compound	symmetry	functional	lattice parameter a [Å]	unit-cell parameter b [Å]	cell length c [Å]	crystal density [g/cm^3]	average nearest-neighbor distance ⟨dNN⟩ [Å]	separation of the closest pair of atoms [Å]
Mg8Pd2Sn3	Cmmm	r2SCAN meta-GGA	8.819	13.71	4.784	4.385	2.784	2.721